{"compound": "reaction MoO2Cl2(g) + 3/2 Si2H6(g) → Mo(s) + SiCl2(g) + 2 SiO(g) + 9/2 H2(g)", "method": "CCSD(T) with measured sublimation enthalpies", "reaction enthalpy at 298 K [eV]": 1.56}
{"compound": "rs-MgO (16-f.u. supercell, 2 Mg replaced with Be)", "system": "one quasi-random cell, (111) film at -2% biaxial strain, space group P1, pseudocubic axes a ≤ b ≤ c", "method": "PBEsol on r2SCAN+rVV10 geometries", "remark": "not checked against measurements", "mean Born effective charge of O along a [e]": -1.96, "mean Born effective charge of O along b [e]": -1.96, "mean Born effective charge of O along c [e]": -1.96}
{"compound": "amorphous mixed oxide of indium, gallium and zinc in the atomic proportions 1:3:6", "system": "O atom (bonded to 1 Ga and 3 Zn; 2.47 Å from the defect) at an O vacancy holding one H (charge -1; as H on metal; the missing O was bonded to 1 Ga and 3 Zn; nearest metals Zn at 1.4 Å, Zn at 1.4 Å, Zn at 1.6 Å, Zn at 3.4 Å and Zn at 3.4 Å)", "method": "LAK on r2SCAN geometries", "remark": "such values missed their lab check; a learned potential made the glass; metals trap two of the electrons, and in HSE06 such forms are almost never as stable as charge +1; the sign means little, as η is near 1", "quadrupole coupling C_Q of ¹⁷O [MHz]": 3.77}
{"compound": "gas-phase diatomic BeO dissociating to Be + O", "method": "B2GP-PLYP-D3(BJ)//ωB97X-D3(BJ)", "remark": "not checked against measurements", "bond dissociation energy at 0 K [eV]": 4.56}
{"compound": "a-SiO₂ slab with 4.1 surface OH per nm²", "system": "tricarbonyl(1,3-cyclohexadiene)ruthenium adsorbed on a full inhibitor layer of acetic acid (bound by AcOH + OH* → C2H3O2* + H2O; 3.4 per nm²), less one molecule per cell,, 1.45 nm² cell", "method": "r2SCAN+rVV10", "remark": "not checked against measurements; one patch of a glass that a learned potential made; the slab has a lower form", "molecular adsorption energy (negative if bound) [eV]": -0.70}
{"compound": "ZrN", "space_group": "Fm-3m", "system": "Cl trapped at a vacancy of N, Cl next to 6 Zr and 12 N, including the vacancy's formation, Cl taken from Cl2 gas, removed N referred to the pure element", "method": "PBEsol on rescaled r2SCAN geometries", "remark": "not checked against measurements", "solution energy (without zero-point energy) [eV]": 4.09, "solution energy (with zero-point energy from r2SCAN) [eV]": 4.14}
{"compound": "amorphous HfO₂ capped with amorphous La₂O₃", "system": "O atom (bonded to 4 La at 2.33 to 2.57 Å; 5.7 Å into the amorphous La2O3 from the interface) in a stack", "method": "r2SCAN ΔSCF on HSE06 geometries", "remark": "atoms' shifts narrowly missed their lab check; one small model of the interface", "core-level O 1s binding-energy shift (relative to the mean line inside the amorphous La2O3) [eV]": -0.07}
{"compound": "hydroxylated monoclinic ZrO₂(1̄11) with 4.5 bridging OH nm⁻²", "system": "reaction [C2H3O2]* + Hf(NMe2)4 → NMe2* + [C2H3O2]Hf(NMe2)3* (Hf(NMe2)4 = tetrakis(dimethylamido)hafnium) at a full inhibitor layer of acetic acid (bound by AcOH + OH* → C2H3O2* + H2O; 4.5 per nm²), less one molecule per cell,, 1.33 nm² cell", "method": "rev-vdW-DF2//r2SCAN+rVV10", "remark": "not checked against measurements; in the adsorbed product the ligand only bridges to the surface", "reaction energy (from the separated reactants to the adsorbed products) [eV]": -0.20}
{"compound": "monoclinic ordered Hf₀.₅Zr₀.₅O₂", "space_group": "Pc", "system": "vacancy on the oxygen sublattice, polar orthorhombic phase, Hf and Zr in alternate (001) planes, charge +1, spin 1/2, on the O site with 1 Hf and 2 Zr at a mean 2.11 Å, about C1 symmetry, nucleus: Hf with 6 O at 2.03 to 2.18 Å, 3.92 Å from the atom with the most spin", "method": "HSE06 hybrid DFT", "net spin on the atom (in its Voronoi cell) [electrons]": 0.174, "net s spin on the atom (in its PAW sphere) [electrons]": 0.003, "net p spin on the atom (in its PAW sphere) [electrons]": 0.005, "net d spin on the atom (in its PAW sphere) [electrons]": 0.066}
{"compound": "the reaction SiH* → H* + Si* on Si/Ti-terminated C54-TiSi2(131) (axes a < b < c)", "method": "harmonic transition-state theory on rev-vdW-DF2", "remark": "this method missed its lab check on barriers", "log10 of the forward rate constant in s⁻¹ (200 °C)": 11.5, "log10 of the forward rate constant in s⁻¹ (300 °C)": 11.8, "log10 of the forward rate constant in s⁻¹ (400 °C)": 12.1, "log10 of the backward rate constant in s⁻¹ (300 °C, per site at unit coverages)": 11.3}
{"compound": "a single Rh adatom on bare WC(0001), ending in W", "method": "r2SCAN+rVV10", "remark": "this method missed its lab check on metal adatoms", "adsorption energy from the free atom (negative if bound) [eV]": -5.872}
{"compound": "HBr adsorbed on single-layer WS₂ without a substrate", "system": "coverage 0.72 per nm², intact", "method": "HSE06-D3//r2SCAN+rVV10", "remark": "not checked against measurements", "adsorption energy (negative if bound) [eV]": -0.28}
{"compound": "bare Cu2O(111)", "system": "ordered monolayer of the sulfonic acid C12H26O3S (R-SO3H → RSO3* + H*, R = dodecyl, H* on a surface anion), 3.23 molecules per nm², 1 per cell", "method": "rev-vdW-DF2", "remark": "not checked against measurements; a non-stoichiometric surface may be more stable; includes a rearrangement of the surface", "reaction energy per molecule (from the uncoated surface and the gas, negative if favourable) [eV]": -2.95, "reaction energy per area (from the uncoated surface and the gas, negative if favourable) [eV/nm²]": -9.5}
{"compound": "amorphous mixed oxide of indium, gallium and zinc in the atomic proportions 1:3:2", "system": "H atom (neighbours Ga at 1.64 Å (which has 4 O), Zn at 2.02 Å (3 O); nearest O at 2.68 and 2.77 Å) at an O vacancy holding one H (charge 0; as H on metal; the missing O was bonded to 2 Ga and 1 Zn; nearest metals Ga at 1.7 Å, Zn at 2.0 Å, Ga at 2.8 Å, Ga at 3.3 Å and Ga at 3.3 Å)", "method": "HSE06 on r2SCAN geometries", "remark": "a learned potential made the glass; it may ionize in a larger cell; this form is never the stable one in HSE06", "net s spin on the atom (in its PAW sphere) [electrons]": 0.001}
{"compound": "precursor complex in the gas-phase ligand metathesis of MoO₂I₂ with BH₃ giving MoH(O)₂I and BH₂I", "system": "singlet", "method": "ωB97X-D3(BJ)", "Mo-I distance (bond that the reaction breaks) [Å]": 2.63, "Mo-I Mayer bond order (bond that the reaction breaks)": 1.17, "B-H distance (bond that the reaction breaks) [Å]": 1.41, "B-H Mayer bond order (bond that the reaction breaks)": 0.38, "Mo-H distance (bond that the reaction forms) [Å]": 1.79, "Mo-H Mayer bond order (bond that the reaction forms)": 0.56}
{"compound": "gaseous CoHF⁺", "system": "triplet, cation of: fluorohydridocobalt", "method": "ωB97X-D3(BJ)", "Hirshfeld charge on the Co atom [e]": 0.98, "Hirshfeld charge on the H atom [e]": 0.15, "Hirshfeld charge on the F atom [e]": -0.12, "Hirshfeld spin population on the Co atom": 2.12, "Hirshfeld spin population on the H atom": -0.25, "Hirshfeld spin population on the F atom": 0.13}
{"compound": "bare NiO(100) surface", "system": "etch step CH3Cl(g) → CH3 (on 1 Ni) + Cl (on 1 Ni) (CH3Cl breaking its C-Cl bond), 1.38 nm² cell", "method": "transition-state theory on HSE06-D3(BJ)//r2SCAN+rVV10", "remark": "not checked against measurements; a structure isn't fully relaxed; its electronic state is in doubt; no Hubbard U", "log10 of the rate of crossing the barrier in s⁻¹ (from the gas at 1 Torr, per free site, 25 °C)": -31.6, "log10 of the rate of crossing the barrier in s⁻¹ (from the gas at 1 Torr, per free site, 250 °C)": -16.3, "log10 of the rate of crossing the barrier in s⁻¹ (from the gas at 1 Torr, per free site, 600 °C)": -7.9, "log10 of the rate constant of crossing the barrier in s⁻¹ (from the adsorbed state, 25 °C)": -29.2, "log10 of the rate constant of crossing the barrier in s⁻¹ (from the adsorbed state, 250 °C)": -10.6, "log10 of the rate constant of crossing the barrier in s⁻¹ (from the adsorbed state, 600 °C)": -0.6}
{"compound": "monoclinic Sr₂Pt₂In intermetallic", "space_group": "C2/c", "system": "r2SCAN structure, axes b < c < a", "method": "PBEsol + Boltzmann transport with a constant mean free path", "remark": "the same calculation in r2SCAN missed its lab check; a component's sign depends on the scattering that is assumed", "ordinary weak-field Hall coefficient at 295 K (negative if electron-like) (averaged over directions) [×10⁻¹⁰ m³/C]": -2.40}
{"compound": "a-Al₂O₃ slab with 7.2 surface OH per nm²", "system": "reaction [C6H5N]H* + MoCp2H2 → [C6H5N]MoH(C5H5)2* + H2 (MoCp2H2 = bis(cyclopentadienyl)dihydridomolybdenum) at a full inhibitor layer of aniline (bound by aniline + OH* → C6H6N* + H2O; 4.5 per nm²), 1.11 nm² cell, gas at 10 Pa", "method": "transition-state theory on HSE06-D3(BJ)//r2SCAN+rVV10", "remark": "not checked against measurements; from a constrained structure, not a true saddle; one patch of a glass that a learned potential made; the slab has a lower form; with estimated vibrations", "Arrhenius activation energy of the reaction from the adsorbed state (250 °C) [eV]": 6.52, "log10 of the rate constant of the reaction from the adsorbed state in s⁻¹ (250 °C)": -50.6, "log10 of the reaction probability per collision (250 °C)": -63.4}
{"compound": "Al adatom on free-standing monolayer 2H-MoSe₂", "method": "HSE06 hybrid DFT", "remark": "the defect holds the carrier little better than the perfect sheet does; such values missed their lab check", "transition level above valence band (0/-1) [eV]": 2.08, "transition level below conduction band (0/-1) [eV]": -0.11, "transition level relative to the vacuum level (0/-1) [eV]": -3.64}
{"compound": "cubic LiPt₇ intermetallic", "space_group": "Fm3̄m", "system": "r2SCAN structure", "method": "HSE06 hybrid DFT", "product ρλ of resistivity and mean free path (constant mean free path) [×10⁻¹⁶ Ω m²]": 6.06}
{"compound": "cubic Al (aluminum)", "space_group": "Fm3̄m", "system": "cleavage along a (111) plane doped with Ti at Al sites, 3.63 Ti per nm² or 1 per 4 primitive cells of the plane, neutral cell, cut between atomic planes 2.30 Å apart", "method": "PBEsol on rescaled r2SCAN geometries", "remark": "the same calculation in r2SCAN missed its lab check; may be of another magnetic state", "change in the relaxed work of separation per Ti atom (its segregation energy from the crystal to the new surface, negative if it embrittles) [eV]": 0.41, "relative change in the relaxed work of separation (from the pure crystal's) [%]": 12.0}
{"compound": "isolated slab with 8 metal-atom layers built from bulk ferroelectric Pca21 HfO₂ in the (101) orientation", "system": "polar axis c, with 2 × (F⁻ added on the positive face and O replaced by F on the negative face) per 36 Å² cell", "method": "HSE06 on r2SCAN+rVV10 geometries", "remark": "this method missed its lab check; it may have no barrier to the lower form; only metastable; the k-mesh can miss a band edge", "ionisation energy (from the bulk band edge, polarization's positive face) [eV]": 8.16, "ionisation energy (from the bulk band edge, polarization's negative face) [eV]": 7.60}
{"compound": "H loss from cyclic CCCHCHCHCH* to cyclic CCCCHCHCH* and adsorbed H on Al-terminated Al₃Ti(110)", "method": "rev-vdW-DF2", "C-H distance in the transition state (breaking bond) [Å]": 1.50, "magnitude of the transition state's imaginary frequency (rigid slab) [cm-1]": 918, "net Bader charge on the adsorbate in the transition state [e]": -2.88, "zero-point correction to the forward barrier [eV]": -0.22}
{"compound": "cubic Ir (iridium)", "space_group": "Fm3̄m", "system": "Cd_Ir at the (111) intrinsic stacking fault", "method": "RPBE on r2SCAN geometries", "remark": "not checked against measurements", "segregation energy (on the site nearest the fault plane, negative if bound) [eV]": -0.281}
{"compound": "clean strained-Ge (001) surface (2×1, −3.0% in-plane strain)", "system": "reaction Si2H6(g) → Si2H5* + H* (dissociative adsorption) at the two atoms of one dimer (bare Ge and bare Ge), 2.41 nm² cell", "method": "r2SCAN+rVV10", "remark": "not checked against measurements", "adsorption energy before reaction (negative if bound) [eV]": -0.52, "reaction energy (from the separated reactants to the product) [eV]": -1.76}
{"compound": "gaseous IrCp(CO)(N2)", "system": "name: carbonyl(cyclopentadienyl)(dinitrogen)iridium", "method": "ωB97X-D3(BJ)", "Hirshfeld charge on the Ir atom [e]": 0.04, "Hirshfeld charge on the cyclopentadienyl ligand [e]": 0.03, "Hirshfeld charge on the carbonyl ligand [e]": -0.08, "Hirshfeld charge on the dinitrogen ligand [e]": 0.00}
{"compound": "TiO₂:Hf (rutile, 1 Hf_Ti in 8 f.u.)", "system": "(101) film clamped to the lattice of IrO2, space group P-1, the ideal rutile cell's axes, single domain at 0 K and fixed strain", "method": "r2SCAN+rVV10 with PBEsol's Born charges and ε∞", "remark": "this method missed its lab check; for one orientation of the dopants; undoped rutile TiO2 comes out much too soft", "mean static permittivity": 218, "static permittivity normal to the film": 346, "static permittivity along a": 236, "static permittivity along b": 152, "static permittivity along c": 266}
{"compound": "one He atom on free-standing monolayer 1H-MoS2 with two S vacancies, one in each face and as close as they can be", "method": "HSE06-D3(BJ) on r2SCAN+rVV10 geometries", "remark": "r2SCAN+rVV10 missed its lab check on the few such cases measured", "adsorption energy (in its physisorption well, negative if bound) [eV]": -0.038}
{"compound": "clean InP(110) surface with an adsorbed Al_2 cluster", "system": "lowest form found, unreacted with the surface", "method": "rev-vdW-DF2", "remark": "the same calculation in r2SCAN+rVV10 missed its lab check; the flat form isn't level", "energy per atom relative to the bulk metal [eV]": 0.80, "binding energy per atom against free atoms (positive if bound) [eV]": 2.55}
{"compound": "amorphous mixed oxide of indium, gallium and zinc in the atomic proportions 5:1:6", "system": "In atom (neighbours O at 2.08, 2.13, 2.16 and 2.20 Å; H at 1.85 Å; nearest metal Zn at 2.81 Å; 1.85 Å from the defect) at interstitial H (charge -1; as H on metal; nearest metals In at 1.9 Å, Zn at 1.9 Å, Zn at 3.0 Å, In at 3.1 Å and In at 3.3 Å)", "method": "HSE06 on r2SCAN geometries", "remark": "such values missed their lab check, which had only other elements; a learned potential made the glass; usually not the lowest form at this charge", "quadrupole coupling C_Q of ¹¹⁵In [MHz]": -190, "field-gradient asymmetry η": 0.44}
{"compound": "antiferrodistortive STO", "system": "aluminum substitutional on titanium, charge 0, spin 1/2, about C1 symmetry, nucleus: Ti with 6 O at 1.82 to 2.16 Å, 2.16 Å from the atom with the most spin", "method": "DD-PBE0 on HSE06 geometries", "remark": "this charge is never the stable one; some of the distortion may be the host's own", "isotropic ⁴⁷Ti hyperfine coupling a [MHz]": 2.18, "axial ⁴⁷Ti hyperfine coupling b (A∥ = a + 2b) [MHz]": -0.15, "net spin on the atom (in its Voronoi cell) [electrons]": -0.019}